Formula, Symmetry, Case, Method, Remark, Surface energy σ [J/m^2]
Sr5Ir4As4Br2F4, I4/mmm, (001) surface, r²SCAN+rVV10, -, 0.2
Na2ScInS4, P2/m, (20-1) surface, r²SCAN+rVV10, -, 0.7
Pb12HgZr11O36, No. 1, (1-21) surface, r2SCAN, perhaps lowered by a distortion, 0.8
Ti3IrO, No. 62, (010) surface, r2SCAN, -, 2.0
GdIn23As8Se24, No. 8, (20-1) surface, r²SCAN+rVV10, perhaps lowered by a distortion, 0.6
AgCdBeAlS4, No. 82, (121) surface, r²SCAN+rVV10, -, 0.8
Ag2CdSiSe2S2, C2, (310) surface, r2SCAN, -, 0.4
Zr2Ag2Al, P4/mbm, (102) surface, r2SCAN, -, 1.5
CsZr14Ga4Si8Bi2, Immm, (001) surface, r2SCAN, -, 0.2
Mn4AuB4, Immm, (010) surface, PBEsol, -, 1.9
Mg2ZnN2, Ibam, (112) surface, r2SCAN, -, 1.3
HfZr2, No. 63, (401) surface, r2SCAN, -, 1.9
Al3GeSeS, No. 156, (0001) surface, r2SCAN, -, 0.0
CsTaWO5F2, No. 8, (201) surface, r²SCAN+rVV10, may be polar, 0.9
Hf2GeTe2, No. 166, (0001) surface, r²SCAN+D4, -, 0.1
Mn4FeCo3, Immm, (100) surface, r2SCAN, -, 2.2
CsTh2P3, P-3m1, (0001) surface, r²SCAN+rVV10, -, 0.5
Y2NiRhBi2, No. 115, "(113) surface, no spin", r2SCAN, -, 1.2
LiMgMnIn13GaAs16, C2, (101) surface, r²SCAN+rVV10, -, 0.7
Fe3B2, No. 127, (111) surface, r2SCAN, -, 2.9
Sc6WN8, Fm-3m, (100) surface, r2SCAN, -, 1.2
LiScTe2, R-3m, (10-14) surface, r2SCAN, -, 0.3
Sn2AsTe, No. 166, (0001) surface, r²SCAN+rVV10, -, 0.3
Zr3Si2, No. 127, (301) surface, r2SCAN, -, 2.2
BeCoRhO4, P4122, "(110) surface, no spin", r2SCAN, -, 2.0
MgTiOsIr, No. 216, (210) surface, r2SCAN, -, 2.6
V3Ga2N2, No. 187, (10-10) surface, r2SCAN, -, 1.4
CdTe, -, (100) surface, r²SCAN+rVV10, -, 0.4
Zr2PO2, P-3m1, (01-13) surface, r2SCAN, -, 0.9
ThS, No. 225, (100) surface, r²SCAN+rVV10, -, 1.2
Ti4Nb2HgB10O2, No. 187, (0001) surface, r2SCAN, -, 0.2
MgCu2Be3, No. 191, (21-30) surface, r2SCAN, -, 1.9